Calculated properties

DFT-PBEsol predicts that a (010) slab of Al$_2$AsSb in R$\bar{3}$m, No. 166 (film thickness 3.8 Å) has a mean distance to the nearest neighbour of 2.488 Å, a distance between the film's outermost nuclei of 2.715 Å and a shortest distance between two atoms of 2.438 Å.

DFT-PBEsol predicts that HfCoZn in P2$_1$/m, No. 11 has a volume of 14.5 Å³ per atom.

DFT-PBEsol predicts that a Ta-on-Y substitution ($\mathrm{Ta_{Y}}$) (site 1 of 2) in cubic Y$_2$O$_3$ (site fraction 1/16) (remark: doubtful: the cell isn't fully relaxed) has a substitution energy of 4.94 eV.

r2SCAN+rVV10 gives a (110) slab of Hf$_2$NiC in Cmcm, No. 63 (film thickness 9.8 Å) a calculated band gap of 0.00 eV.

DFT-PBEsol gives a Li-on-Pt substitution ($\mathrm{Li_{Pt}}$) in Pt$_3$Al in Pm$\bar{3}$m, No. 221 (site fraction 1/24) a substitution energy of -0.31 eV.

WC gives a (100) slab of ZrNbNO$_3$ in P2$_1$, No. 4 (film thickness 14.9 Å) an electron affinity of 4.17 eV.

SevenNet-l3i5 (machine-learned potential) gives SrAgBi in F$\bar{4}$3m, No. 216 a bulk modulus of 42 GPa.

rev-vdW-DF2 gives a neutral Ba vacancy ($\mathrm{V_{Ba}}$) (site 2 of 2) in BaPdTe in P$\bar{6}$m2, No. 187 (vs. pure elements, 36 atoms/cell) (remark: doubtful: it includes the strain energy of another functional's geometry) a formation energy of 3.18 eV.

r2SCAN+SOC gives a neutral Rh-on-Cu antisite (next to 8 Cu, 2 Pd and 2 Rh) in RhPdCu6 in P4/mmm (32-atom cell, from the pure elements) (remark: doubtful: it includes the strain energy of another functional's geometry) a formation energy of 0.39 eV.

PBEsol+DMFT gives Bi substituting for S (site 4 of 4) in Ta2WVS8 in P-6m2 (1 in 24) a largest lasting moment of a d shell in the paramagnet of 0.566 μB and a largest instantaneous moment of a d shell of 1.839 μB.

DFT-HSE06 predicts that the (001) surface of Rb2TcBr2I4 in C2/m (12.6 Å film) has a calculated band gap of 0.00 eV.

sX-LDA predicts that a (100) slab of Cs$_4$RhO$_4$ in I4/m, No. 87 (film thickness 12.9 Å) (remark: not the ground state) has an electron affinity of 1.25 eV.

DFT-PBEsol predicts that MgTi2O4 in R3m has a density of states within about 0.4 eV of the Fermi level of 0.437 states/eV per atom.

vdW-DF-cx gives MnFe$_3$Co$_2$ in Cmmm, No. 65 a net magnetic moment of 2.13 μB per atom.

DFT-PBEsol predicts that a (110) slab of Al in I4/mmm, No. 139 (film thickness 4.0 Å) (remark: doubtful: the k-mesh, or the interpolation on it, may be too coarse) has a mean distance to the nearest neighbour of 2.835 Å and a shortest distance between two atoms of 2.835 Å.

DFT-PBEsol gives Ni$_5$Cu$_2$Au$_2$ in Immm, No. 71 a density of 12.43 g/cm³, a mean distance to the nearest neighbour of 2.485 Å, a lattice constant a of 3.602 Å, a lattice constant b of 7.729 Å, a lattice constant c of 7.819 Å and a mean distance from Cu to its 12 nearest neighbours of 2.599 Å.